Simulation summary

We ran PBEsol on rescaled r2SCAN geometries on the point defect He_i in TiSi (space group Pnma) (under 1 bar of He, if no compound forms) (remark: not checked against measurements) and found that its log10 of the equilibrium concentration of dissolved He in atoms per host atom at 100 °C is -56.2, its log10 of the equilibrium concentration of dissolved He in atoms per host atom at 400 °C is -33.9 and its log10 of the equilibrium concentration of dissolved He in atoms per host atom at 800 °C is -23.5.
We ran RPBE on rescaled r2SCAN geometries on vacancy-trapped helium in Pt (space group Fm-3m) (vacancies in equilibrium, under 1 bar of He, if no compound forms) (remark: not checked against measurements; run without spin, though r2SCAN would give the crystal moments) and found that its log10 of the equilibrium concentration of dissolved He in atoms per host atom at 100 °C is -32.5, its log10 of the equilibrium concentration of dissolved He in atoms per host atom at 400 °C is -20.7 and its log10 of the equilibrium concentration of dissolved He in atoms per host atom at 800 °C is -15.3.
We ran r2SCAN+rVV10 on rescaled r2SCAN geometries on the point defect He_i in Mo3Si (space group Pm-3n) (under 1 bar of He, if no compound forms) (remark: not checked against measurements) and found that its log10 of the equilibrium concentration of dissolved He in atoms per host atom at 100 °C is -82.8, its log10 of the equilibrium concentration of dissolved He in atoms per host atom at 400 °C is -48.7 and its log10 of the equilibrium concentration of dissolved He in atoms per host atom at 800 °C is -32.8.
When interstitial He in ZrN (space group Fm-3m) (under 1 bar of He, if no compound forms) is calculated with r2SCAN+rVV10 on rescaled r2SCAN geometries (remark: not checked against measurements), the log10 of the equilibrium concentration of dissolved He in atoms per host atom at 100 °C is -61.1, the log10 of the equilibrium concentration of dissolved He in atoms per host atom at 400 °C is -36.8 and the log10 of the equilibrium concentration of dissolved He in atoms per host atom at 800 °C is -25.6.